DFT results

NbW2Ge2Si4 (space group Fmm2) | GGA-PBEsol | density of states N(E) averaged over approximately E_F ± 0.4 eV 0.238 states/eV per atom
InSb2S4F, Mg substituting for Sb (5-fold site) in a sheet, 1 in 8 | LDA (remark: doubtful) | total spin magnetic moment of the cell 0.266 μB | max. atomic spin moment m_s 0.035 μB
Lu1 O3 Y1 (space group R3c), neutral Y_Lu, 30-atom supercell, elemental reference states | r²SCAN | E_f 0.02 eV
Au3 Mg2 Sn1 Sr3 (space group Amm2), (010)-oriented surface, 20.2 Å thick | MACE-MPA-0 (machine-learned potential) | surface formation energy 0.65 J m⁻²
Ga3PAsSb (space group Pmn21), neutral As-on-Ga antisite (next to 1 P and 3 Sb), 24-atom cell | HSE06 | theoretical occupied-unoccupied gap 0.176 eV
As1 Hf1 Rh1 (space group Pnma), (010)-oriented surface, 7.8 Å thick | AM05 | density of states N(E) averaged over approximately E_F ± 0.2 eV 0.529 states/eV per atom
F12 Pb1 Pd2 Sn1 (space group R-3m) | GGA-PBEsol | E_f -1.65 eV per atom
In1 O4 P1 (space group I41/amd), Pb_In, 1 out of 8 | r²SCAN | cell parameter a 6.748 Å | lattice parameter c 5.927 Å | ⟨d_NN⟩ (dopant site, 8-fold coordination) 2.363 Å | volume change per atom 2.181 %
In2 Se5 (space group I4/m), neutral V_In, periodic cell with 28 atoms | PBEsol+D3(BJ) (remark: doubtful: the moment doesn't fit the electron count, so bands are partly filled on this k-mesh) | theoretical maximum gap around the Fermi energy 1.013 eV | theoretical occupied-unoccupied gap 0.000 eV
Co1 Pt14 V1 (space group P4/mmm), neutral Co_Pt (site 3 of 5), periodic cell with 32 atoms | EV93 (remark: doubtful) | total spin magnetic moment of the cell 11.46 μB
Mo3 Ti1 (space group Cmmm), (100)-oriented surface, 9.4 Å thick | HSE06 | density of states N(E) averaged over approximately E_F ± 0.2 eV 0.646 states/eV per atom
Ag2FeSnSeS3 (space group Pmn21) | r²SCAN (remark: not the ground state) | magnetic moment 0.50 μB per atom
Co6 Fe1 Mn5 (space group Cmmm) | r²SCAN | cell parameter a 4.019 Å | lattice parameter b 12.05 Å | lattice parameter c 5.678 Å | density ρ 8.261 g/cm^3 | mean NN distance 2.451 Å | shortest interatomic distance 2.444 Å
Ag1 Al2 Li1 S4 (space group I-4), Sb_S, 1 out of 16 | GGA-PBEsol | theoretical maximum gap around the Fermi energy 1.395 eV | theoretical occupied-unoccupied gap 0.000 eV
S6 Sn1 Ti1 Zr1 (space group P3m1), Sc_Ti, 1 out of 4 | r2SCAN+D3(BJ) | substitution energy -0.58 eV
Bi1 K1 Sr1 (space group P4/nmm) | rSCAN | cell volume per atom 46.6 Å^3/atom